Calculated properties

EAM (force field) gives Mg2AuAg in Fm-3m a cell volume per atom of 19.4 Å^3/atom.
rev-vdW-DF2 gives Zr3S2TeSe3 in #1 a cell volume per atom of 25.3 Å^3/atom.